First-principles data

optB88-vdW gives a neutral Ga vacancy in AgGaTe2 (R3m) (28-atom cell) an electronic density of states near the Fermi level (within about 0.4 eV) of 0.354 states/eV per atom. PBEsol gives Y3MgN (R-3c) a formation energy of -0.8 eV atom⁻¹. PBEsol+D3 gives the K5H3F2 (100) surface (C2/m) (t_film = 11.1 Å) an ionization energy of 2.5 eV. r2SCAN+D3(BJ) predicts that a nanosheet of Mo4TaSe10 (P1) (layer number N = 1) has a mean nearest-neighbour distance of 2.531 Å, a thickness t measured between outermost atomic centres of 3.328 Å, a length of lattice vector a of 5.774 Å and a cell parameter along the b axis of 16.68 Å. r2SCAN+D3(BJ)-ATM predicts that a neutral H interstitial in Hf6O (P-31m) (28-atom cell, Hf-rich) has a defect formation energy of -0.4 eV. HSE06 gives Zr substituting for Nb (site 6 of 6) in Nb14PtSn (Cmmm) (7.14% Zr) an electronic density of states near the Fermi level (within about 0.4 eV) of 0.820 states/eV per atom. HSE06 gives the (001) surface of pyrite PdN2 (Pa-3) (9.7 Å film) a theoretical energy band gap of 0.2 eV. LDA gives Sr2Pt2Al3GaSi2 (C2) an electronic density of states near the Fermi level (within about 0.4 eV) of 0.366 states/eV per atom.